Computed values

At the r²SCAN+rVV10//rev-vdW-DF2 level, the reaction SiH* → H* + Si* on Si-terminated Mo3Si(110) precovered with 8.9 C per nm² (1.35 nm² cell) (remark: the same calculation in rev-vdW-DF2 missed its lab check on clean surfaces' barriers; the surface itself rearranges; the layer rearranges into a higher form than its reference, and a lower one may exist; the barrier may be far too high, as the path may not begin at the reactant's lowest pose; may include a further rebuilding of the surface) shows an activation barrier from the adsorbed reactant of 0.81 eV. According to optB88-vdW//rev-vdW-DF2, HCl* → Cl* + H* on Cl-precovered Rh(211) (5.6 Cl atoms/nm²) (1.07 nm² cell) (remark: the same calculation in rev-vdW-DF2 missed its lab check on clean surfaces' barriers) has an activation barrier from the adsorbed reactant of 0.12 eV and a reverse activation barrier from the separately adsorbed products of 0.57 eV. According to RPBE//rev-vdW-DF2, AlFI* → AlI* + F* on the Al-terminated Ni₂Al₃(101̄1) surface has an activation barrier from the adsorbed reactant of 0.29 eV. According to r²SCAN+rVV10//rev-vdW-DF2, SiH₃Cl* → SiH₃* + Cl* on Si-terminated IrSi(011) (b < a < c) with 7.6 Si nm⁻² preadsorbed (1.57 nm² cell) (remark: the same calculation in rev-vdW-DF2 missed its lab check on clean surfaces' barriers) has an activation barrier from the adsorbed reactant of 0.57 eV and an energy of the transition state relative to the gas-phase reactant of 0.15 eV.